| formula | symmetry | case | method | result |
|---|---|---|---|---|
| WCoNiRu | No. 47 | 99Ru Mössbauer resonance | r2SCAN meta-GGA | isomer shift against Ru metal (Ru) 0.06 mm/s; quadrupole coupling (Ru) -0.16 mm/s; field gradient Vzz (Ru) -2.11 ×10²¹ V/m²; field gradient's asymmetry (Ru) 0.59 |
| LaCo2Ru | No. 166 | 99Ru Mössbauer resonance | r2SCAN meta-GGA | isomer shift against Ru metal (Ru) 0.13 mm/s; quadrupole coupling (Ru) 0.51 mm/s; field gradient Vzz (Ru) 6.58 ×10²¹ V/m²; field gradient's asymmetry (Ru) 0.00 |
| NbNiRuZn | I-4m2 | 99Ru Mössbauer spectrum | r2SCAN meta-GGA | isomer shift against Ru metal (Ru) -0.13 mm/s; quadrupole coupling (Ru) 0.12 mm/s; field gradient Vzz (Ru) 1.57 ×10²¹ V/m²; field gradient's asymmetry (Ru) 0.00 |
| Y2Ru2Si2C | No. 12 | 99Ru Mössbauer resonance | r2SCAN meta-GGA | isomer shift against Ru metal (Ru) -0.08 mm/s; quadrupole coupling (Ru) -0.22 mm/s; field gradient Vzz (Ru) -2.90 ×10²¹ V/m²; field gradient's asymmetry (Ru) 0.78 |
| ScCoRu | Imma | 99Ru Mössbauer spectrum | r2SCAN meta-GGA | isomer shift against Ru metal (Ru) 0.24 mm/s; quadrupole coupling (Ru) -0.16 mm/s; field gradient Vzz (Ru) -2.02 ×10²¹ V/m²; field gradient's asymmetry (Ru) 0.95 |
| Hf6RuIn2 | No. 189 | 99Ru Mössbauer resonance | r2SCAN meta-GGA | isomer shift against Ru metal (Ru) 0.19 mm/s; quadrupole coupling (Ru) 1.39 mm/s; field gradient Vzz (Ru) 18.0 ×10²¹ V/m²; field gradient's asymmetry (Ru) 0.00 |
| CaNiRuB2 | No. 119 | 99Ru Mössbauer resonance | r2SCAN meta-GGA | isomer shift against Ru metal (Ru) 0.03 mm/s; quadrupole coupling (Ru) 0.72 mm/s; field gradient Vzz (Ru) 9.33 ×10²¹ V/m²; field gradient's asymmetry (Ru) 0.00 |
| Ru(NH3)2(NO)Cl3 | P21/c | 99Ru Mössbauer spectrum | r2SCAN+rVV10 | isomer shift against Ru metal (Ru) -0.25 mm/s; quadrupole coupling (Ru) 0.66 mm/s; field gradient Vzz (Ru) 8.51 ×10²¹ V/m²; field gradient's asymmetry (Ru) 0.28 |
| Nb6NiRu | No. 139 | 99Ru Mössbauer resonance | r2SCAN meta-GGA | isomer shift against Ru metal (Ru) 0.19 mm/s; quadrupole coupling (Ru) -0.94 mm/s; field gradient Vzz (Ru) -12.2 ×10²¹ V/m²; field gradient's asymmetry (Ru) 0.00 |
| BaRuZnGa2 | No. 123 | 99Ru Mössbauer resonance | r2SCAN meta-GGA | isomer shift against Ru metal (Ru) -0.24 mm/s; quadrupole coupling (Ru) -0.11 mm/s; field gradient Vzz (Ru) -1.37 ×10²¹ V/m²; field gradient's asymmetry (Ru) 0.00 |
| HfRuSi | P-62m | 99Ru Mössbauer spectrum | r2SCAN meta-GGA | isomer shift against Ru metal (Ru) -0.23 mm/s; quadrupole coupling (Ru) 0.27 mm/s; field gradient Vzz (Ru) 3.47 ×10²¹ V/m²; field gradient's asymmetry (Ru) 0.19 |
| Sc3Ru2Ge3 | No. 63 | 99Ru Mössbauer resonance | r2SCAN meta-GGA | isomer shift against Ru metal (Ru) -0.34 mm/s; quadrupole coupling (Ru) -0.39 mm/s; field gradient Vzz (Ru) -5.04 ×10²¹ V/m²; field gradient's asymmetry (Ru) 0.67 |
| VRuIr6 | No. 123 | 99Ru Mössbauer resonance | r2SCAN meta-GGA | isomer shift against Ru metal (Ru) -0.19 mm/s; quadrupole coupling (Ru) 0.14 mm/s; field gradient Vzz (Ru) 1.84 ×10²¹ V/m²; field gradient's asymmetry (Ru) 0.00 |
| WRu2Ir | No. 63 | 99Ru Mössbauer resonance | r2SCAN meta-GGA | isomer shift against Ru metal (Ru) -0.02 mm/s; quadrupole coupling (Ru) -0.32 mm/s; field gradient Vzz (Ru) -4.11 ×10²¹ V/m²; field gradient's asymmetry (Ru) 0.03 |
| K2RuTe3O12 | No. 166 | 99Ru Mössbauer resonance | r2SCAN meta-GGA | isomer shift against Ru metal (Ru) -0.21 mm/s; quadrupole coupling (Ru) -1.17 mm/s; field gradient Vzz (Ru) -15.1 ×10²¹ V/m²; field gradient's asymmetry (Ru) 0.00 |
| Sc4RuAl | F-43m | 99Ru Mössbauer spectrum | r2SCAN meta-GGA | isomer shift against Ru metal (Ru) 0.29 mm/s; quadrupole coupling (Ru) 0.45 mm/s; field gradient Vzz (Ru) 5.81 ×10²¹ V/m²; field gradient's asymmetry (Ru) 0.00 |
| CaRuBO5 | No. 15 | 99Ru Mössbauer resonance | r2SCAN meta-GGA | isomer shift against Ru metal (Ru) 0.03 mm/s; quadrupole coupling (Ru) -0.72 mm/s; field gradient Vzz (Ru) -9.31 ×10²¹ V/m²; field gradient's asymmetry (Ru) 0.29 |
| YRu2RhGa4 | No. 166 | 99Ru Mössbauer resonance | r2SCAN meta-GGA | isomer shift against Ru metal (Ru) -0.49 mm/s; quadrupole coupling (Ru) 0.03 mm/s |
| Ba2LaRuO6 | No. 148 | 99Ru Mössbauer resonance | r2SCAN meta-GGA | isomer shift against Ru metal (Ru) 0.08 mm/s; quadrupole coupling (Ru) 0.03 mm/s; field gradient Vzz (Ru) 0.33 ×10²¹ V/m²; field gradient's asymmetry (Ru) 0.07 |
| MgZrRuRh | No. 99 | 99Ru Mössbauer resonance | r2SCAN meta-GGA | isomer shift against Ru metal (Ru) -0.23 mm/s; quadrupole coupling (Ru) 0.07 mm/s; field gradient Vzz (Ru) 0.96 ×10²¹ V/m²; field gradient's asymmetry (Ru) 0.00 |
| K3RuCl6 | No. 14 | 99Ru Mössbauer resonance | r2SCAN+rVV10 | isomer shift against Ru metal (Ru) -0.66 mm/s; quadrupole coupling (Ru) 1.40 mm/s; field gradient Vzz (Ru) 18.0 ×10²¹ V/m²; field gradient's asymmetry (Ru) 0.24 |
| BiRuO4 | No. 7 | 99Ru Mössbauer resonance | r2SCAN meta-GGA | isomer shift against Ru metal (Ru) -0.05 mm/s; quadrupole coupling (Ru) -0.87 mm/s; field gradient Vzz (Ru) -11.2 ×10²¹ V/m²; field gradient's asymmetry (Ru) 0.04 |
| Y5RuAu2 | No. 55 | 99Ru Mössbauer resonance | r2SCAN meta-GGA | isomer shift against Ru metal (Ru) 0.29 mm/s; quadrupole coupling (Ru) -1.11 mm/s; field gradient Vzz (Ru) -14.3 ×10²¹ V/m²; field gradient's asymmetry (Ru) 0.87 |
| RbAgRuBr6 | No. 5 | 99Ru Mössbauer resonance | r2SCAN+rVV10 | isomer shift against Ru metal (Ru) -0.50 mm/s; quadrupole coupling (Ru) -1.23 mm/s; field gradient Vzz (Ru) -15.9 ×10²¹ V/m²; field gradient's asymmetry (Ru) 0.96 |